DFT results

ωB97M-V without VV10//ωB97X-D3(BJ) predicts that gaseous Bi(SH)2 (name: bis(sulfanyl)bismuth) has a net dipole moment of 1.68 D. harmonic transition-state theory on RPBE//rev-vdW-DF2 gives the reaction Ti(CH3C(CH2)CH3)(N(CH3)2)2Cl* → Ti(N(CH3)2)2Cl* + CH3C(CH2)CH3* on Al-terminated γ-TiAl(110) (remark: the program warned about an electronic state) a log10 of the rate constant of the forward reaction in s⁻¹ at 200 °C of 10.5, a log10 of the rate constant of the forward reaction in s⁻¹ at 300 °C of 11.2, a log10 of the rate constant of the forward reaction in s⁻¹ at 400 °C of 11.6 and a log10 of the reverse reaction rate per site in s⁻¹ at unit coverages and 300 °C of -3.0.